HSE06 gives Mo<sub>2</sub>Sn<sub>2</sub>Se<sub>5</sub>S<sub>3</sub> in Pm (remark: doubtful: it includes the strain energy of another functional's geometry) a MoSnS<sub>4</sub>–MoSnSe<sub>4</sub> mixing energy (Pmmn endmembers as reference) of -7.254 meV/atom.